DFT results

| crystal | symmetry | case | theory | result |
|---|---|---|---|---|
| In2Al2NP3 | Pmm2 | - | r²SCAN | calculated min. direct gap 0.568 eV |
| Ag | Fm-3m | +1.5% biaxial strain in the (111) plane | LDA | resistivity–mean free path product in the basal plane 8.683 10⁻¹⁶ Ω m²; (ρλ)_c 8.477 10⁻¹⁶ Ω m² |